{"formula": "NaZnPbSb", "sg": "F-43m", "case": "on the lattice of NaHgPbSb", "xc": "LAK", "calculated minimum direct band gap [eV]": 0.554}
{"formula": "MoPt3Si2", "sg": "P4/mmm, #123", "xc": "optB88-vdW", "heat of formation [eV per atom]": -0.1}
{"formula": "TaTi2", "sg": "Fd-3m", "xc": "DFT (r2SCAN)", "total magnetic moment per atom [μ_B/atom]": 0.7}
{"formula": "Ba2HfSTe2Se", "sg": "Immm, #71", "xc": "DFT-PBEsol", "remark": "doubtful: the gap is so narrow that the bands may be crossed or inverted", "calculated minimum direct band gap [eV]": 0.047}
{"formula": "K2Ru4As3P", "sg": "Amm2, #38", "xc": "SevenNet-l3i5 (machine-learned potential)", "G_Hill [GPa]": 21.21, "Hill Young's modulus EH [GPa]": 53.60, "νH": 0.264, "polycrystalline longitudinal elastic wave velocity vl [km s⁻¹]": 3.421, "isotropic aggregate VS [km s⁻¹]": 1.937, "Debye temperature from elastic constants [K]": 230.0}
{"formula": "carbon dioxide-III", "xc": "rVV10", "conduction-band effective mass [mₑ]": 0.71}
{"formula": "V3SnGe5", "sg": "C2", "xc": "DFT (r2SCAN)", "volume per atom [A^3/atom]": 15}
{"formula": "C4S6", "sg": "P21/c, #14", "xc": "HSE06+D3(BJ)", "calculated minimum direct band gap [eV]": 2.225}